Computed values

thortveitite (scandium disilicate) in C2/m, (110) surface plane, thickness t = 10.1 Å; PBEsol; nearest-neighbor distance averaged over all atoms 1.709 Å; slab thickness between the outermost nuclei 9.240 Å; minimum nearest-neighbour distance 1.616 Å
NbRu2Ir in P4/mmm, neutral Ru vacancy, supercell size: 32 atoms, reference: pure elements; PBEsol; ΔEf 2.70 eV
ordered Ge0.75Si0.25 in R-3m, neutral Si on the Ge site (site 1 of 3), 72-site supercell; GFN1-xTB (tight binding); calculated energy gap between occupied and unoccupied states 0.118 eV
MoRuSi in F-43m; PET-OMat-S (machine-learned potential); E_f -0.22 eV/atom
YB6 (yttrium hexaboride) in Pm-3m, (111) surface plane, thickness t = 4.7 Å; PBE; nearest-neighbor distance averaged over all atoms 1.791 Å; slab thickness between the outermost nuclei 3.144 Å; minimum nearest-neighbour distance 1.623 Å
rutile magnesium fluoride, neutral Mg vacancy, 24-site supercell; PBEsol (remark: doubtful); net magnetic moment of the simulation cell (spin only) 2 μ_B; maximum local spin moment 0.373 μ_B
Ba2TiMnSb4 in I-4m2; PBEsol (remark: doubtful: it includes the strain energy of another functional's geometry); E_f -0.62 eV/atom
Al3P2Sb in Imm2; HSE06@PBE; calculated VBM–CBM gap 1.28 eV
Sc3InN4 in I4/mmm; WC; calculated widest band gap in the vicinity of the Fermi level 0.591 eV; calculated energy gap between occupied and unoccupied states 0.591 eV
Tl3AsSe3 in R3m, (11-20) surface, 9.7 Å film; MACE-MPA-0 (machine-learned potential); surface energy σ 0.19 J/m^2
ScAlSe3 in P3m1, Sn substituting for Al, 1 in 7; r2SCAN+D3(BJ); net magnetic moment of the simulation cell (spin only) 0.997 μ_B; maximum local spin moment 0.172 μ_B
K (potassium), (110)-oriented slab, around 11 Å in thickness; WC; density of electronic states g(E) within roughly 0.2 eV on either side of the Fermi level 0.883 states/eV per atom
InScN2 in Cm, (010) surface, 8.9 Å film; PBEsol; surface energy σ 1.54 J/m^2
PtNiZn2 in Pmmm, (110) surface plane, thickness t = 10.7 Å; vdW-DF-cx (remark: doubtful: it includes the strain energy of another functional's geometry); surface energy σ 2.11 J/m^2
TiSnS4 in C2/m, 2D sheet, layer count 3; r2SCAN+rVV10; electron affinity χ 6.49 eV
anatase-type zirconia, substitutional La impurity at the Zr site, site fraction 1/18; r2SCAN; cell parameter a 4.031 Å; lattice parameter c 10.84 Å; ⟨d⟩ from the doped site to its 6 NNs 2.324 Å; volume change per atom 2.204 %